Simulation summary

Ag1 N1 O3 (R3c) by HSE06@PBE -> calculated largest eigenvalue gap in the neighborhood of the Fermi level 3.458 eV, calculated gap between the highest occupied and lowest unoccupied levels 3.458 eV
Al2 O3 (R3m), neutral aluminum vacancy (5-fold site), 35-atom cell by HSE06 -> calculated largest eigenvalue gap in the neighborhood of the Fermi level 3.964 eV, calculated gap between the highest occupied and lowest unoccupied levels 0.647 eV, total spin moment ms of the cell 3 Bohr magnetons, largest atomic spin magnetic moment 0.617 Bohr magnetons; vs expt.: undoped Al2 O3 (phase not stated): band gap 8.8 eV (direct)
Bi1 Sb1 Sn1 Te4, isolated sheet by revPBE -> calculated largest eigenvalue gap in the neighborhood of the Fermi level 0.734 eV, calculated gap between the highest occupied and lowest unoccupied levels 0.734 eV
Cd2 Te3 Zn1 (Cm) by r2SCAN+rVV10 -> calculated largest eigenvalue gap in the neighborhood of the Fermi level 1.303 eV, calculated gap between the highest occupied and lowest unoccupied levels 1.303 eV